First-principles data

LaCoNi4 in Cmmm
functional: r²SCAN
magnetization M: 0.54 μB/atom